{"formula": "ordered Hf₀.₅Zr₀.₅O₂", "sg": "Pc, #7", "case": "scandium–magnesium complex (Sc_Hf–Mg_Hf), defect with net charge -1 in the polar orthorhombic polymorph, (001) planes occupied alternately by hafnium and zirconium", "xc": "r²SCAN", "remark": "such values missed their lab check", "initial-state O 1s BE shift vs. pristine bulk (one atom, 1.0 Å from defect center) [eV]": 2.01, "initial-state O 1s BE shift vs. pristine bulk (one atom, 1.7 Å from defect center) [eV]": 1.77, "initial-state O 1s BE shift vs. pristine bulk (one atom, 2.0 Å from defect center) [eV]": -0.57, "initial-state O 1s BE shift vs. pristine bulk (one atom, 2.5 Å from defect center) [eV]": -0.36, "initial-state O 1s BE shift vs. pristine bulk (one atom, 2.7 Å from defect center) [eV]": -0.26, "initial-state O 1s BE shift vs. pristine bulk (one atom, 2.9 Å from defect center) [eV]": -0.36}